At the harmonic transition-state theory on rev-vdW-DF2 level, I loss from SiH2I2* to give SiH2I* and I* on the Si-terminated (10-12) facet of TaSi2 already carrying 11.8 Si adatoms per nm² (simulation cell of 1.53 nm² in the surface plane) (remark: this method missed its lab check on clean surfaces' barriers) shows a log10 of the rate constant of the forward reaction in s⁻¹ at 200 °C of 9.1, a log10 of the rate constant of the forward reaction in s⁻¹ at 300 °C of 9.6, a log10 of the rate constant of the forward reaction in s⁻¹ at 400 °C of 10.0, a 300 °C reverse rate constant per site at unit coverages, log10(k/s⁻¹) of -0.8 and a log10 of the reaction probability per gas-surface collision at 300 °C of -1.4.
At the harmonic transition-state theory on r²SCAN+rVV10//rev-vdW-DF2 level, the reaction CFO* → CF* + O* on Rh(100) (remark: the same calculation in rev-vdW-DF2 missed its lab check on barriers) shows a log10 of the rate constant of the forward reaction in s⁻¹ at 200 °C of 1.0, a log10 of the rate constant of the forward reaction in s⁻¹ at 300 °C of 3.1, a log10 of the rate constant of the forward reaction in s⁻¹ at 400 °C of 4.6 and a 300 °C reverse rate constant per site at unit coverages, log10(k/s⁻¹) of 1.0.
According to harmonic transition-state theory on rev-vdW-DF2, the reaction MoOI* → MoI* + O* on Mo/Si-terminated tetragonal MoSi2(110) (remark: this method missed its lab check on barriers; the saddle has no imaginary mode on a rigid slab) has a log10 of the rate constant of the forward reaction in s⁻¹ at 200 °C of 0.4, a log10 of the rate constant of the forward reaction in s⁻¹ at 300 °C of 2.5, a log10 of the rate constant of the forward reaction in s⁻¹ at 400 °C of 4.0 and a 300 °C reverse rate constant per site at unit coverages, log10(k/s⁻¹) of 9.1.
According to harmonic transition-state theory on rev-vdW-DF2, the reaction (CH3)2NNH2* → N(CH3)2* + NH2* on Ru(0001) precovered with 1.3 hfac per nm² (1.59 nm² cell, hfac: hexafluoroacetylacetonate) (remark: this method missed its lab check on clean surfaces' barriers; may be too fast, as any rise to the separated fragments isn't counted) has a log10 of the rate constant of the forward reaction in s⁻¹ at 200 °C of 8.3, a log10 of the rate constant of the forward reaction in s⁻¹ at 300 °C of 9.2 and a log10 of the rate constant of the forward reaction in s⁻¹ at 400 °C of 9.9.
According to harmonic transition-state theory on r²SCAN+rVV10//rev-vdW-DF2, the reaction AlH(hfac)* → Al(hfac)* + H* on Ir(111) (hfac: hexafluoroacetylacetonate) (remark: the same calculation in rev-vdW-DF2 missed its lab check on barriers; a bond is so stretched that an adsorbate may be little more than its pieces; no saddle was found on the path) has a log10 of the rate constant of the forward reaction in s⁻¹ at 200 °C of 11.7, a log10 of the rate constant of the forward reaction in s⁻¹ at 300 °C of 12.0 and a log10 of the rate constant of the forward reaction in s⁻¹ at 400 °C of 12.3.
At the harmonic transition-state theory on RPBE//rev-vdW-DF2 level, the surface reaction HfF3(a) → HfF2(a) + F(a) on the Si termination of HfSi(210) (unit cell axes b < c < a) shows a log10 of the rate constant of the forward reaction in s⁻¹ at 200 °C of 0.5, a log10 of the rate constant of the forward reaction in s⁻¹ at 300 °C of 2.7, a log10 of the rate constant of the forward reaction in s⁻¹ at 400 °C of 4.2 and a 300 °C reverse rate constant per site at unit coverages, log10(k/s⁻¹) of 10.1.
At the harmonic transition-state theory on optB88-vdW//rev-vdW-DF2 level, the reaction SiCl2CH3* → SiClCH3* + Cl* on Si/Ti-terminated Ti5Si3(0001) (remark: the same calculation in rev-vdW-DF2 missed its lab check on barriers; the program warned about an electronic state; no saddle was found on the path) shows a log10 of the rate constant of the forward reaction in s⁻¹ at 200 °C of 8.1, a log10 of the rate constant of the forward reaction in s⁻¹ at 300 °C of 9.2, a log10 of the rate constant of the forward reaction in s⁻¹ at 400 °C of 10.0 and a 300 °C reverse rate constant per site at unit coverages, log10(k/s⁻¹) of -1.0.
At the harmonic transition-state theory on r²SCAN+rVV10//rev-vdW-DF2 level, the reaction Al(N(CH3)2)2* + CuCl* → Al(N(CH3)2)2Cl* + Cu* on Al/Cu-terminated θ-CuAl2(101) (remark: the same calculation in rev-vdW-DF2 missed its lab check on barriers) shows a log10 of the forward rate constant in s⁻¹ at 200 °C, per site at unit coverages of 11.5, a log10 of the forward rate constant in s⁻¹ at 300 °C, per site at unit coverages of 11.9, a log10 of the forward rate constant in s⁻¹ at 400 °C, per site at unit coverages of 12.2 and a 300 °C reverse rate constant per site at unit coverages, log10(k/s⁻¹) of 7.0.
According to harmonic transition-state theory on optB88-vdW//rev-vdW-DF2, SiH2OC(CH3)(CHC(CH3)(O))* → SiH2* + acac* on Pt(111) (acac: acetylacetonate) (remark: the same calculation in rev-vdW-DF2 missed its lab check on barriers) has a log10 of the rate constant of the forward reaction in s⁻¹ at 200 °C of 6.5, a log10 of the rate constant of the forward reaction in s⁻¹ at 300 °C of 7.9, a log10 of the rate constant of the forward reaction in s⁻¹ at 400 °C of 8.9 and a 300 °C reverse rate constant per site at unit coverages, log10(k/s⁻¹) of 12.1.
According to harmonic transition-state theory on r²SCAN+rVV10//rev-vdW-DF2, the reaction SiBr2I* → SiBr2* + I* on Si/Ti-terminated C54-TiSi2(131) (axes a < b < c) (remark: the same calculation in rev-vdW-DF2 missed its lab check on barriers; a reactant or product has no intact minimum) has a log10 of the rate constant of the forward reaction in s⁻¹ at 200 °C of 12.0, a log10 of the rate constant of the forward reaction in s⁻¹ at 300 °C of 12.1 and a log10 of the rate constant of the forward reaction in s⁻¹ at 400 °C of 12.1.
According to harmonic transition-state theory on RPBE//rev-vdW-DF2, the dissociation step *CH3NC(CH3)(O)NCH3 → *CH3NC(CH3)O + *CH3N on the (111) facet of Cu has a log10 of the rate constant of the forward reaction in s⁻¹ at 200 °C of 10.7, a log10 of the rate constant of the forward reaction in s⁻¹ at 300 °C of 11.3, a log10 of the rate constant of the forward reaction in s⁻¹ at 400 °C of 11.6 and a 300 °C reverse rate constant per site at unit coverages, log10(k/s⁻¹) of -7.1.
According to harmonic transition-state theory on RPBE//rev-vdW-DF2, the reaction CoCp(CO)* → Co(Cp)* + CO* on Co(0001) has a log10 of the rate constant of the forward reaction in s⁻¹ at 200 °C of 10.1, a log10 of the rate constant of the forward reaction in s⁻¹ at 300 °C of 10.6, a log10 of the rate constant of the forward reaction in s⁻¹ at 400 °C of 11.0 and a 300 °C reverse rate constant per site at unit coverages, log10(k/s⁻¹) of 9.6.